crystal; symmetry; case; functional; remark; result
α-quartz silica; P3221; point defect Nb_{Si}, charge -1, spin 1, about C2 symmetry, nucleus: O with 2 Si at 1.61 to 1.63 Å, 3.4 Å from the atom with the most spin, mean of 2 alike; PBEsol on HSE06 geometries; -; "¹⁷O isotropic hyperfine coupling constant -2.95 MHz; ¹⁷O axial hyperfine parameter b with A∥ = a + 2b -0.36 MHz; CQ(¹⁷O) -5.19 MHz; net unpaired spin inside the atomic Voronoi polyhedron 0.013 electrons"
ferroelectric orthorhombic hafnia; -; V_{O}-V_{Hf} pair, charge -3, spin 1/2, on the O site with 3 Hf at a mean 2.10 Å, about C1 symmetry, nucleus: O with 4 Hf at 2.12 to 2.24 Å, 2.24 Å from the atom with the most spin; HSE; the electron may be partly the host's own; "¹⁷O isotropic hyperfine coupling constant -15.5 MHz; ¹⁷O axial hyperfine parameter b with A∥ = a + 2b -1.35 MHz; CQ(¹⁷O) -1.40 MHz; η 0.22; net unpaired spin inside the atomic Voronoi polyhedron 0.013 electrons; s-orbital spin population in the atom's PAW sphere 0.002 electrons"